the HfCl4 + bare diamond(100)-(2×1) symmetric-dimer system (molecular adsorbate, areal density 0.99 nm⁻²) was studied in RPBE-D3//r2SCAN+rVV10 (remark: the same calculation in r2SCAN+rVV10 missed its lab check), where its E_slab+ads − E_slab − E_ads,free equals -1.21 eV.

SiF2 on an a-HfO2 surface with an OH density of 6.7 nm⁻² (molecular adsorbate, areal density 0.84 nm⁻²) was studied in r2SCAN+rVV10 (remark: not checked against measurements; one small patch, and a learned potential made the glass), where its E_slab+ads − E_slab − E_ads,free equals -1.40 eV.

Within r2SCAN+rVV10, AlCl3 on Si0.5Ge0.5(100)-(2×1):H, one H on every dimer atom (molecular adsorbate, areal density 0.82 nm⁻²) (remark: not checked against measurements; one random arrangement of the alloy; counts from the monomer, though the vapour can be largely dimers) is found to have an E_slab+ads − E_slab − E_ads,free of -0.82 eV.

Within rev-vdW-DF2//r2SCAN+rVV10, SiH3(NiPr2) adsorbed on a free monolayer of WSe2 (coverage 0.66 per nm², intact) (remark: not checked against measurements) is found to have an E_slab+ads − E_slab − E_ads,free of -0.49 eV.